Simulation summary

Calculations on Tl2CeP2S7 [P21/c] with r2SCAN+rVV10 yield a formation energy from the elements of -0.90 eV/atom.
Calculations on Sr3Cu2Sc2O5S2 [#139] with DFT-PBE yield a formation energy from the elements of -2.40 eV/atom.
Calculations on rhombohedral BiFeO3 with DFT (LDA) yield a formation energy from the elements of -1.43 eV/atom.
Calculations on ZnS2 [Pa-3] with optB86b-vdW yield a formation energy from the elements of -0.46 eV/atom.